[r²SCAN] copper sulfate (C2/c), T = 300 K: 100 × F_cubic/F_harmonic at classical thermal displacements = 14, percentage of the inverse lifetime of heat-carrying phonons due to four-phonon collisions = 22, percentage of κ_lat carried by phonon coherences = 6